{"compound": "CsMg4SbBi2", "space_group": "P4/mmm", "method": "hybrid DFT (HSE06)", "calculated energy gap [eV]": 1.3}
{"compound": "sulvanite-type Cu3VTe4", "space_group": "P-43m", "method": "mBJ", "calculated energy gap [eV]": 0.7}
{"compound": "cubic InPd3", "space_group": "#221", "system": "under uniaxial strain of +2% in the [001] direction", "method": "DFT-LDA", "calculated energy gap [eV]": 0.0}
{"compound": "trigonal GaZn2", "space_group": "#164", "method": "DFT (r2SCAN)", "calculated energy gap [eV]": 0.0}
{"compound": "wurtzite germanium carbide", "space_group": "#186", "method": "hybrid DFT (HSE06)", "calculated energy gap [eV]": 3.3}
{"compound": "hexagonal GePd2", "space_group": "#189", "system": "-3% equibiaxial strain in (0001), other strain components zero", "method": "DFT (PBEsol)", "calculated energy gap [eV]": 0.0}
{"compound": "PtNi2Pb", "space_group": "I-4m2", "method": "r2SCAN+rVV10", "calculated energy gap [eV]": 0.0}
{"compound": "tetragonal Al2CuTi", "space_group": "#119", "method": "GAM", "calculated energy gap [eV]": 0.0}
{"compound": "monoclinic K2O5S2", "space_group": "#11", "method": "hybrid DFT (HSE06)", "calculated energy gap [eV]": 4.7}
{"compound": "orthorhombic LiSnTi2", "space_group": "#65", "method": "DFT (r2SCAN)", "calculated energy gap [eV]": 0.0}
{"compound": "Ba2Cu3S5", "space_group": "Cmmm", "system": "+1% biaxial strain in the (001) plane", "method": "hybrid DFT (HSE06)", "calculated energy gap [eV]": 0.0}
{"compound": "tetragonal Ni2PdPt", "space_group": "#123", "system": "in the FePtNi2 lattice", "method": "DFT (r2SCAN)", "calculated energy gap [eV]": 0.0}
{"compound": "cubic AlCa2O6Ta", "space_group": "#225", "system": "in the Sr2AlTaO6 lattice", "method": "revTPSS", "calculated energy gap [eV]": 3.6}
{"compound": "Pb2CaMoO6", "space_group": "C2/m", "method": "DFT (PBEsol)", "calculated energy gap [eV]": 1.2}
{"compound": "rhombohedral Co3GeRuSi3", "space_group": "#146", "method": "hybrid DFT (HSE06)", "calculated energy gap [eV]": 0.0}
{"compound": "tetragonal Ag4In", "space_group": "#87", "method": "hybrid DFT (HSE06)", "calculated energy gap [eV]": 0.0}